With r²SCAN, we obtain for FePtMn2Ni4 (Amm2) a density of states within about 0.4 eV of the Fermi energy of 0.582 states/eV per atom, an electron spin polarization in an energy window around EF of -41.40 % and a maximum local spin moment of 3.670 Bohr magnetons. With r²SCAN, we obtain for UNi4Zn (F-43m) a density of states within about 0.4 eV of the Fermi energy of 1.253 states/eV per atom. With rev-vdW-DF2, we obtain for Ag substituting for In in MgPd3In3 (R-3m) (1 in 12) a density of states within about 0.4 eV of the Fermi energy of 0.389 states/eV per atom. With PBEsol, we obtain for Cu-site Zn in Sr3Cu2Ga7 (C2/m) (1 out of 6) a density of states within about 0.4 eV of the Fermi energy of 0.371 states/eV per atom. With HSEsol, we obtain for a neutral Ru-on-Hf antisite (13-fold site) in Hf6RuAl2 (P-62m) (27-atom cell) a density of states within about 0.4 eV of the Fermi energy of 0.664 states/eV per atom. Calculations on Fe7PdB4 (Immm) (short dopant–dopant distance) with HSE06 yield a density of states within about 0.4 eV of the Fermi energy of 0.307 states/eV per atom, an electron spin polarization in an energy window around EF of -25.18 %, a total spin magnetic moment of the cell of 36.73 Bohr magnetons and a maximum local spin moment of 3.029 Bohr magnetons. Calculations on Hf5Ga2Sb (Fmmm) with N12 yield a density of states within about 0.4 eV of the Fermi energy of 1.020 states/eV per atom. Calculations on a neutral Ca monovacancy in CaCu3O4 (Pm-3n) (32 atoms per supercell) with HSEsol yield a density of states within about 0.4 eV of the Fermi energy of 0.296 states/eV per atom. With SG4, we obtain for Zr-site Pb (site 1 of 3) in HfZr5N6 (P-6m2) (1 out of 20) a density of states within about 0.4 eV of the Fermi energy of 0.273 states/eV per atom. Calculations on Al2W5 (R-3m) with HSE06 yield a density of states within about 0.4 eV of the Fermi energy of 0.513 states/eV per atom. With r²SCAN, we obtain for Ba2ScSnO6 (Fm-3m) a density of states within about 0.4 eV of the Fermi energy of 0.712 states/eV per atom. With LDA, we obtain for La5In2As (I4/mcm) a density of states within about 0.4 eV of the Fermi energy of 0.981 states/eV per atom.